Computed values

Crystal; System; Functional; Highest force resisting the escape of H from the surface [eV/Å]; Outward z-displacement of H at max. force [Å]; Exit angle relative to the surface normal as the hydrogen breaks free [deg]; Lateral translational energy of H upon detachment from the surface [eV]; Ek(slab) when the H gets clear of the surface [eV]; Greatest atomic displacement in the substrate at the instant the recoiling H escapes [Å]
Si0.5Ge0.5(100)-(2×1), with one H on each dimer atom, then modified (added HF: 3.3 per nm²); recoil ejection of H from the surface, kick along the outward normal to the H atom, which has 1 H-Ge bond to the surface and lies 1.79 Å below the highest atom, 1.22 nm² cell at 0 K, one trajectory after a recoil of 3.356 eV; r2SCAN molecular dynamics; 2.78; 0.53; 33; 0.05; 0.02; 0.06